Computed values

MgCdTeSe (space group R3m) / HSE06+D3 / net moment: 0.00 μB per atom
O1 P2 Zr6 (space group C2/m, #12) / DFT (r2SCAN) / net moment: 0.00 μB per atom
Bi2 Sb2 Se3 Te3 (space group R3m, #160), (11$\bar{2}$0) facet / the study of adsorption in HSE06 (starting from r2SCAN+rVV10's structures) / adsorption energy of CO by HSE06: 0.04 eV
Fe1 O6 Ta1 Ti1 (space group P4$_2$nm, #102) / r2SCAN+U / bulk modulus: 227 GPa